DFT results

isolated slab with 16 metal-atom layers built from bulk P42/nmc HfO₂ in the (112) orientation, indexed on a 3.6 × 3.6 × 5.2 Å cell, bare, held to its symmetry
functional: r2SCAN+rVV10
remark: not checked against measurements; keeps its phase only while its symmetry is held
surface stress along the cell's 5.04 Å edge (positive if tensile): -3.50 N/m
surface stress perpendicular to the cell's 5.04 Å edge (positive if tensile): 4.10 N/m
magnitude of the shear surface stress along the cell's 5.04 Å edge: 0.02 N/m

freestanding (100)-oriented Hf₀.₅Zr₀.₅O₂ thin film 4 cation layers thick, cut from the ferroelectric orthorhombic Pca2_1 phase, polar axis c, Hf and Zr in alternate planes, with 2 × (O replaced by 2 F) on each face per 26 Å² cell
functional: r2SCAN+rVV10
remark: not checked against measurements
surface stress along the cell's 5.04 Å edge (positive if tensile): 0.40 N/m
surface stress perpendicular to the cell's 5.04 Å edge (positive if tensile): -0.50 N/m
magnitude of the shear surface stress along the cell's 5.04 Å edge: 0.75 N/m